- B-on-Si defect in atomic layer 4 (site 3, next to 4 Si atoms) of the Si/amorphous Ti$_{0.50}$Si$_{0.50}$ junction, sample 6: HSE06 + spin-orbit coupling dopant segregation energy referenced to the bulk -0.53 eV, change in electron Schottky barrier height 0.817 eV
- phosphorus dopant occupying silicon site 3 (surrounded by 4 Si) in atomic plane 5 of wide sample 4 of an amorphous Ti$_{0.50}$(Si,Ge)0.50 contact to Si$_{0.5}$Ge$_{0.5}$: r2SCAN (VASP, unrelaxed) dopant segregation energy referenced to the bulk -0.48 eV, change in electron Schottky barrier height -0.347 eV